Calculations on a surface W atom (bonded to 10 W, and to N of the adsorbate; 0.1 Å above the adsorbate-free surface's top heavy atom; one of 4 alike) beside the adsorbed product of the step Ti(NMe2)4 → Ti(NMe2)3* + NMe2* on bare W(110) (coverage 0.88 per nm²) with RPBE ΔSCF on r²SCAN+rVV10 geometries (remark: its lab check passed, but had no case like this; the product may have lower forms) yield a W 4f7/2 binding energy (referenced to the Fermi level, calibrated to one measured line) of 31.26 eV and a W 4f7/2 binding energy shift relative to the substrate peak of -0.13 eV. With PBEsol on rescaled r²SCAN geometries (VASP), we obtain for tin replacing aluminum at the intrinsic stacking fault on the (111) plane in AlSb (aluminum antimonide) [F-43m] (q = +1) (remark: not checked against measurements; uncertain by about 0.005 eV from the potential step across the fault) a dopant segregation energy at the site closest to the fault plane, taken from the side of the polar fault with the lower dopant energy, negative values meaning segregation is favored of -0.004 eV and a dopant segregation energy at the most favorable site near the fault, taken from the side of the polar fault with the lower dopant energy, negative values meaning segregation is favored of -0.008 eV. With a collision-limit estimate on r²SCAN-D4//PBE0-D3(BJ) with Lindemann falloff, we obtain for the gas-phase reaction NbH3Cp2 → NbH2Cp2 + H (remark: not checked against measurements) a common logarithm of an upper bound to k in s⁻¹ at 300 °C, N2 bath gas at 100 Pa of -5.9. Calculations on the reaction N-H* + Ru(tmm)(CO)3 → N-Ru(CO)3(tmm·H)* (Ru(tmm)(CO)3 = tricarbonyl(trimethylenemethane)ruthenium) at a full inhibitor layer of 2,2,6,6-tetramethyl-3,5-heptanedione (enol) (bound by Hthd + NH2* → C11H19O2* + NH3; 1.7 per nm²), less one molecule per cell, on amorphous Si3N4 with surface densities of 4.3 NH2 and 4.3 NH per nm² (1.16 nm² of surface per supercell) with r²SCAN+rVV10 (remark: not checked against measurements; its edge-sharing tetrahedra may be unusually reactive; one patch of a glass that a learned potential made; the reference layer relaxed to a lower form; the slab has a lower form) yield an adsorbed-product state energy with respect to the isolated reactants of -0.13 eV. With RPBE, we obtain for pseudomorphic Ni on Ag(111) (remark: the same calculation in r2SCAN+rVV10 missed its lab check on wetting) an energy per atom to add ML 1, referenced to strain-free bulk metal (negative if wetting) of 1.12 eV, a ΔEf (ML 2) per atom vs. unstrained bulk metal of 0.29 eV, a ΔEf (ML 3) per atom vs. unstrained bulk metal of 0.47 eV, a difference in surface energy between the 1 ML-covered and clean substrate, film atoms referenced to the bulk metal of 2.33 J m-2, a binding energy per atom of the first monolayer relative to free atoms (positive = bound) of 3.01 eV and an overlayer-to-subsurface energy difference per atom, E_sub − E_surf, for the first ML capped by one substrate layer of -0.43 eV. With optB88-vdW//rev-vdW-DF2, we obtain for the reaction Al(acac)(CH3)* → Al(acac)* + CH3* on Ni(111) (acac: acetylacetonate) (remark: the same calculation in rev-vdW-DF2 missed its lab check; the barrier may be too low, as DFT didn't follow the whole path) an activation barrier relative to the adsorbed reactant of 0.94 eV. Calculations on a Si atom (bonded to 3 O at 1.61 to 1.63 Å and 1 Se at 2.22 Å; bonded to the added Se; 1.7 Å into the amorphous SiO2 from the interface) at an N dangling bond (backed by two Si) with Se in place of the N (charge 0; 2.1 Å into the amorphous SiO2 from the interface) in a stack of nitrided SiO2 layer on (001)-oriented Si with PBEsol ΔSCF on HSE06 geometries (remark: atoms' shifts narrowly missed their lab check; one small model of the interface; the frozen core made Si's shifts 12% too large in test molecules) yield a XPS binding-energy shift of Si 2p from the same atom's defect-free value of -0.02 eV, a Si 2p core-level shift in the initial-state approximation, with respect to the same atom in the absence of the defect of 0.31 eV and a final-state relaxation contribution to the Si 2p BE shift vs. the same atom with no defect of -0.33 eV. With PBE0-D3(BJ)//ωB97X-D3(BJ), we obtain for gaseous Si(OH)(OMe)2 (name: hydroxodimethoxosilicon) (remark: not checked against measurements) a first vertical ionization energy of 7.85 eV, an adiabatic ionization energy of 6.36 eV, a vertical electron affinity of 0.46 eV, an adiabatic electron affinity (AEA) of 1.28 eV and a vertical electron detachment energy of the anion of 2.27 eV. Calculations on the reaction Ru(cymene)(chd)* → Ru(cyclo[CH2CHCHCHCHCH])(cymene)* + H* on Ru(0001) precovered with 0.6 cymene per nm² (1.59 nm² cell, chd: 1,3-cyclohexadiene, cymene: p-cymene) with optB88-vdW//rev-vdW-DF2 (remark: the same calculation in rev-vdW-DF2 missed its lab check on clean surfaces' barriers) yield an activation barrier relative to the adsorbed reactant of 0.67 eV and a transition-state destabilisation relative to the clean surface, both energies referenced to the gas (positive = less stable) of 0.16 eV. Calculations on single Mn adatom on a free-standing pristine 1H-TaS2 monolayer with r²SCAN+rVV10 on rev-vdW-DF2 geometries (remark: this method missed its lab check; noisy, as this method makes the sheet falsely magnetic) yield a maximum binding energy over all sites, relative to the free atom (positive = bound) of 3.35 eV and a transition-state energy for penetration relative to the free atom of 0.55 eV. With DD-PBE0, we obtain for interstitial molecular O2 in low-density amorphous InGaZnO4 (ρ = 4.75 g/cm³) (void-adjacent site where it sits as triplet O2 in charge state 0, neither O bonded to a metal) (remark: a learned potential made the glass; not checked against measurements, and a related check on crystals missed; one site in one model; includes a lasting rearrangement of the glass) an E_CBM - E(0/-2) of 0.82 eV and an E_CBM - E(-1/-2) of 0.38 eV. With PBEsol ΔSCF on r²SCAN+rVV10 geometries, we obtain for a C atom (bonded to H, 2 C and Sc; C-C 1.41 to 1.42 Å, C-Sc 2.50 Å; one of 6 alike) of gaseous tris(methylcyclopentadienyl)scandium (Sc(MeCp)3) (single molecule in vacuum) (remark: its lab check passed, but lacked some of these elements) a C 1s CEBE (vs. vacuum, calibrated to one measured line) of 289.48 eV and a C 1s chemical shift referenced to the carbon atom bonded to 4 H in the free CH4 molecule of -1.36 eV. Calculations on gallium atom replacing tin in a free-standing 1T-SnS2 monolayer with rev-vdW-DF2 (remark: its spin or shape changed in this method; not checked against measurements) yield a formation enthalpy of the neutral defect relative to solid Ga and α-Sn of 1.00 eV. Calculations on tetragonal P42/nmc Hf0.5Zr0.5O2 with Sr substituting 6.25% of the cation sites and charge-compensating vacancies on 3.12% of the O sites (stress-free, Hf15Zr15Sr2O62 SQS supercell, one configuration) with r²SCAN+rVV10 (remark: not checked against measurements; the tetragonal cell is distorted, and is tetragonal only on average) yield a BH of 210 GPa and a GH of 83 GPa. Calculations on the reaction Si2H6(g) → Si2H5* + H* (dissociative adsorption) at the two atoms of one dimer (bare Si and bare Si) on bare Si(001)-(2×1) surface, biaxial strain −3.0% (slab model with a 2.22 nm² lateral cell) with transition-state theory on rev-vdW-DF2//r²SCAN+rVV10 (remark: r2SCAN+rVV10 missed its lab check on barriers) yield a log₁₀ of the first-order rate constant for reaction from the adsorbed state, in s⁻¹, at 800 °C of 10.2 and a log₁₀ of the first-order rate constant for reaction from the adsorbed state, in s⁻¹, at 1000 °C of 10.4. Calculations on the reaction PH2* → PH* + H* on Al/Ni-terminated NiAl(110) with harmonic transition-state theory on RPBE//rev-vdW-DF2 yield a log10 of the forward rate constant in s⁻¹ at 200 °C of 10.5, a log10 of the forward rate constant in s⁻¹ at 300 °C of 11.0, a log10 of the forward rate constant in s⁻¹ at 400 °C of 11.3 and a log10 of the reverse reaction rate per site in s⁻¹ at unit coverages and 300 °C of 7.0. With ωB97M-V/SMD//B3LYP-D4, we obtain for the third intermediate in the aqueous cleavage of the Si-N bond of Si(NH2)2F-NHSiH3 (a cluster model of silicon nitride) by water (helped by NH4⁺) (3 further explicit waters, etchant at 1 mol/L, associative path; at this point: adduct) a Si-N Wiberg bond order (bond to the leaving group) of 0.76, an IAO partial charge of the central Si of 1.81 e, a leaving-nitrogen IAO charge of -1.19 e and a Wiberg bond order of the new Si–O bond of 0.67. Calculations on the etch step (*Ge)(*Si)SiF2 + F(g) → (*Si)SiF3 + *Ge• (F• breaking the Si-Ge back bond, from the Si side; once the site has reacted with 1 F2) on Si0.5Ge0.5(100)-(2×1), with one F on each dimer atom (starting site geometry: one Si bound to F (1.59 Å), F (1.59 Å), Si (2.34 Å) and Ge (2.38 Å), cell area: 1.22 nm²) with HSE06-D3(BJ)//r²SCAN+rVV10 with a ωB97M-V cluster correction (remark: not checked against measurements; its electronic state is in doubt; one random arrangement of the alloy) yield a reaction energy referenced to the separated reactants of -4.02 eV. With PBE0-D3(BJ)//ωB97X-D3(BJ), we obtain for the gas-phase dissociative electron attachment e⁻ + Ni(PF3) → Ni⁻ + PF3 (remark: not checked against measurements; the double hybrid and the other functionals disagree) a reaction threshold energy from thermochemistry at 0 K of 0.09 eV. Calculations on gaseous PbCl3⁺ (singlet, cation of: lead trichloride) with ωB97X-D3(BJ) yield a Pb(center)–Cl(ligand) distance of 2.296 Å and a ∠Cl–Pb–Cl of 120 °. With RPBE ΔSCF on r²SCAN+rVV10 geometries, we obtain for an O atom (in OH; bonded to H, and to Si of the surface; accepting an H bond from O) of reacted H2O2 (split into OH (on Si) and OH (on Co and Si)) on (111)-oriented CoSi2 with a bare surface ending in the atomic planes Si, Co, Si (surface coverage 0.91 nm⁻²) (remark: not checked against measurements; other products may be lower) a ΔBE(O 1s) vs. O bonded to H and O in H2O2(g), adsorbate-free work function added of -4.21 eV. With rev-vdW-DF2//r²SCAN+rVV10, we obtain for the etch step *MoF + *F → MoF2(g) (the Mo is an adatom, and takes F from the terrace) on Mo(110) with 3.6 F/nm² on the terrace (periodic surface cell, 1.12 nm² in area) (remark: not checked against measurements; a higher saddle may lie on the way; the open-shell product is less sure) a largest cumulative energy rise from any state to a later one on the reaction and desorption pathway of 5.30 eV. Calculations on the gas-phase reaction BH2(OH) → BH2 + OH with a collision-limit estimate on r²SCAN-D4//PBE0-D3(BJ) (remark: not checked against measurements) yield an upper bound on log10(k∞/s⁻¹) at 200 °C of -49.7, an upper bound on log10(k∞/s⁻¹) at 300 °C of -37.9 and an upper bound on log10(k∞/s⁻¹) at 400 °C of -29.6. With B3LYP-D4/C-PCM, we obtain for the second transition state in the aqueous oxidation of the Si-Ge bond of Si(GeH3)(OH)2-GeH3 (a cluster model of SiGe) by HO2⁻ (3 further explicit waters, etchant at 1 mol/L, multistep oxidation; at this point: Ge-O forms, Si-Ge breaks, O-O breaks and H transfer) a silicon–germanium separation along the bond to the leaving group of 2.589 Å and an imaginary-mode frequency νi (magnitude) of 419 cm-1.